Computed values

| Crystal | Space group | System | experiment | Theory | Remark | Result |
|---|---|---|---|---|---|---|
| tetragonal K<sub>2</sub>NaNbSe<sub>4</sub> | I-42m, tetragonal | - | - | HISS | - | average electron effective mass 0.86 m0 |
| monoclinic Fe<sub>8</sub>Al<sub>2</sub>Si(1 0 0) slab | C2/m, monoclinic | slab thickness = 10.0 Å | - | DFT (PBEsol) | - | D(E) averaged from about 0.2 eV below to about 0.2 eV above E<sub>F</sub> 1.000 states/eV per atom; DOS spin polarization near E<sub>F</sub> -25.75 %; largest local magnetic moment (spin contribution) 2.555 μ_B |
| orthorhombic MnNiGe(0 0 1) slab | Pnma, orthorhombic | slab thickness = 3.5 Å | - | r2SCAN meta-GGA | - | net magnetic moment μ 1.46 Bohr magnetons per atom |
| SrGaSi | I41md | neutral Sr vacancy, 30-atom cell, from the pure elements | - | r2SCAN+D3(BJ)-ATM | doubtful: it includes the strain energy of another functional's geometry | E<sub>form</sub> 3.38 eV |
| Sc3SeS2 | Immm | (100) surface, 5.5 Å film | - | r2SCAN meta-GGA | - | average nearest-neighbor distance 2.543 angstrom; z<sub>max</sub> − z<sub>min</sub> of the slab's atomic positions 4.117 angstrom; minimum distance between any two atoms 2.433 angstrom |
| monoclinic CsAuSe<sub>2</sub>S(0 0 1) slab | C2/c, monoclinic | slab thickness = 14.1 Å | - | optB88-vdW | - | calculated lowest direct band-gap energy E<sub>dir</sub> 1.760 eV |
| NaBiZr2O6 | R3 | Pb substituting for Bi, 1 in 4 | - | HSE06 hybrid DFT | - | calculated largest gap near E<sub>F</sub> 2.807 eV; calculated electronic gap between occupied and empty levels 1.096 eV; M<sub>tot</sub> per cell 1 μ_B; largest local magnetic moment (spin contribution) 0.206 μ_B |
| Fr2NiCl6 | Fm-3m | (110) surface, 3.6 Å film | - | DFT (PBEsol) | - | E<sub>vac</sub> − E<sub>VBM</sub> 6.44 eV |
| orthorhombic ordered Ba<sub>0.5</sub>Sr<sub>0.5</sub>Ge | Pmc2<sub>1</sub>, orthorhombic | neutral Ba vacancy, 32 atoms/cell | - | HSE06 hybrid DFT | - | D(E) averaged from about 0.4 eV below to about 0.4 eV above E<sub>F</sub> 0.232 states/eV per atom |
| cubic Hf<sub>4</sub>Co<sub>7</sub>Ge<sub>6</sub> | Im-3m, cubic | - | - | MS-PBEl | - | D(E) averaged from about 0.4 eV below to about 0.4 eV above E<sub>F</sub> 0.511 states/eV per atom |
| trigonal PtSSe | P-3m1, trigonal | neutral Pt vacancy, 24 atoms/cell | - | r2SCAN+D3(BJ) | - | D(E) averaged from about 0.4 eV below to about 0.4 eV above E<sub>F</sub> 0.228 states/eV per atom |
| tetragonal NbPd<sub>7</sub>(1 0 0) slab | I4/mmm, tetragonal | slab thickness = 3.9 Å | - | DFT (PBEsol) | - | surface energy per unit area 2.01 J/m^2 |
| trigonal TiNb<sub>2</sub>Ru<sub>3</sub> | P-3m1, trigonal | - | - | HISS | - | calculated band-gap energy 0.00 eV |
| fcc Co(1 1 1) slab | - | slab thickness = 4.0 Å | Co (fcc, Fm-3m): work function = 5 eV | DFT-LDA | - | work function φ 5.44 eV |
| Be2Zn5S4Se3 | R3m | neutral Zn vacancy (site 4 of 5), 56-atom cell | - | r2SCAN+D3(BJ) | - | calculated largest gap near E<sub>F</sub> 2.476 eV; calculated electronic gap between occupied and empty levels 0.000 eV |
| tetragonal Rh<sub>5</sub>Sn<sub>7</sub> | I4mm, tetragonal | - | - | DFT-LDA | - | D(E) averaged from about 0.4 eV below to about 0.4 eV above E<sub>F</sub> 0.442 states/eV per atom |